Computed values

PBE+U predicts that CaVSnO5 (C2/c, #15) has a formation energy of -2.50 eV/atom.